vdW-DF-cx predicts that YZrGe (space group P4/nmm) has a mean density of states in a window of roughly ±0.2 eV centred on E<sub>F</sub> of 0.884 states/eV per atom.

WC predicts that BaGeSb (space group P-6m2) (on the lattice of BaGeAs) has a mean density of states in a window of roughly ±0.2 eV centred on E<sub>F</sub> of 0.502 states/eV per atom.

r2SCAN+rVV10 gives Fe<sub>4</sub>Ag<sub>5</sub> (space group I4/mmm) a volume per atom of 15 Å3/atom.

MACE-MPA-0 (machine-learned potential) gives BAl<sub>3</sub>P<sub>3</sub>Sb (space group P3m1) (remark: without LO-TO splitting) a top zone-centre optical mode of 532 cm^-1.

PET-MAD-S 1.6 (machine-learned potential) predicts that TiSnSe2Te2 (space group C2/m) (on the lattice of HfSnSe2Te2) (remark: doubtful: it relaxed to a cell whose proportions differ from the given one's by over 8%; without LO-TO splitting) has a top zone-centre optical mode of 242 cm^-1.

GGA-PBEsol predicts that YSH (space group P63/mmc) has a mass per unit volume of 4.630 g/cm^3, a mean NN distance of 2.372 Å, an a of 3.721 Å, a c-axis length of 7.297 Å and an average of the 3 shortest interatomic distances from the Y site of 2.148 Å.

PET-OMat-S (machine-learned potential) predicts that ordered Cs<sub>0.5</sub>K<sub>0.5</sub>NaTe (space group P4mm) has a formation energy from the elements of -1.0 eV per atom.

GGA-PBEsol gives rhombohedral double perovskite Ba<sub>2</sub>BiTaO<sub>6</sub> an average ε<sub>∞</sub> of 5.677, a n<sub>∞</sub> (orientational average) of 2.383 and a refractive index difference n<sub>e</sub> − n<sub>o</sub> of -0.029.